First-principles data

formula & symmetry & functional & calculated E_g^dir [eV] \\
\hline
ordered Cs0.25Rb0.25Li0.5Br & Imm2 & PBEsol & 4.172 \\